When K on the Al site (KAl) in w-AlN (charge -1, spin 1/2, about Cs symmetry, nucleus: K with 5 N at 2.29 to 3.10 Å, part of the defect, 2.29 Å from the atom with the most spin) is calculated with hybrid DFT (HSE06), the ³⁹K quadrupole coupling χ = eQV_zz/h is 5.39 MHz, the nuclear quadrupole coupling asymmetry η is 0.25, the Voronoi atomic spin population ρ is 0.049 electrons, the s-orbital spin population in the atom's PAW sphere is 0.001 electrons, the spin-up minus spin-down p occupation in the atom's PAW sphere is 0.026 electrons and the d-projected spin magnetization within the atom's PAW sphere is 0.011 electrons.